Simulation summary

Within r²SCAN, Mn$_{2}$VCr$_{3}$O$_{8}$ (space group C2/m) is found to have a largest spin moment on one atom of 4.440 μB.
Within GGA-PBEsol, NbTa (space group P4/mmm) (using the HfTa cell parameters) is found to have a density of states within about 0.2 eV of the Fermi level of 1.489 states/eV per atom and a mean Fermi velocity of 4.391 10⁵ m/s.
A two-dimensional (2D) nanosheet of PtS$_{2}$ was studied in r²SCAN, where its electron affinity equals 4.63 eV.
Ba$_{2}$ZrHfO$_{6}$ (space group P4/mmm) was studied in SevenNet-l3i5+D3(BJ) (machine-learned potential), where its volume equals 14.9 Å³ per atom.
Within GGA-PBEsol, VW (space group Cmmm) is found to have a volume of 14.4 Å³ per atom.
Within HSE06, a sheet of Hf2TiS6 (+1.5% biaxial strain in its plane) is found to have an ionization potential of 6.77 eV.
Ta$_{4}$V$_{3}$C$_{7}$ (space group R$\bar{3}$m) was studied in GGA-PBE, where its lattice constant a equals 3.094 Å, its lattice constant c equals 52.33 Å, its density equals 11.03 g/cm³, its mean distance to the nearest neighbour equals 2.165 Å, its shortest distance from V to its first shell of neighbours equals 2.129 Å and its longest distance from V to its first shell of neighbours equals 2.134 Å.
Within GGA-PBEsol, h-BN-type MgO is found to have an energy relative to the rocksalt structure of 66.44 meV/atom.
Ag$_{2}$SbPS$_{4}$ (space group C2/m) was studied in PET-OMAD-S (machine-learned potential), where its lowest optical phonon at the zone centre (negative if imaginary) equals -214.3 cm⁻¹.
Ca2ScVO6 (space group I4/m) (-2% biaxial strain in the (001) plane) was studied in SevenNet-0 (machine-learned potential), where its volume equals 11.5 Å³ per atom.
LiFeS$_{2}$ (space group C2/m) was studied in PW91 (remark: doubtful), where its density of states within about 0.4 eV of the Fermi level equals 0.724 states/eV per atom.
Within GGA-PBEsol, Co$_{2}$CuPtAl$_{4}$ (space group P1) (under uniaxial strain of +0.8% in the [001] direction) is found to have a volume of 12.8 Å³ per atom.